DFT results

According to DFT-r2SCAN, Pt5AgZn6(010) surface [Cmmm, No. 65] (thickness t = 12.0 Å) has a surface energy per unit area of 1.7 J/m².